First-principles data

* VNa$_3$Te$_4$ (I$\bar{4}$3m): r2SCAN+rVV10 calculated density 4.35 g/cm3, ΔE vs. competing phases 123 meV/atom, cohesion energy 3.00 eV per atom
* CrCuF$_6$ (R$\bar{3}$): r2SCAN+U E(lowest non-FM order) − E(FM) -136 meV per magnetic atom
* Rb$_2$O$_2$ (Immm): r2SCAN average effective mass of the heavier carrier 2.99 m_0, average effective mass m* of the heavier charge carrier relative to that of the lighter one 4.18
* half-Heusler BiCoZr: r2SCAN+rVV10 hole effective mass in the heaviest direction 1.26 m_0, energy separation between the highest and second-highest valence bands at the VBM k-point 0.00 eV, minimum energy separation to the next conduction band for states near the CBM 0.95 eV, minimum splitting between the top two valence bands near the VBM 0.00 eV
* InPd$_2$Li (I4/mmm): PBEsol phonon-limited electrical resistivity at 300 K in the lowest-resistivity direction 2.85 μΩ cm, ratio of the resistivity along the least conductive direction to that along the most conductive 2.13, ρ(300 K) for 8 nm × 8 nm wire 10.7 μΩ cm
* Nb2Cd (Fmmm): isotropic Eliashberg theory in PBEsol isotropic Eliashberg T$_c$ 3.8 K
* Ba2RhGe (P-6m2): r2SCAN enthalpy of formation -0.5 eV per atom
* Sc$_3$BSb (Pm$\bar{3}$m): r2SCAN ΔE vs. competing phases 59 meV/atom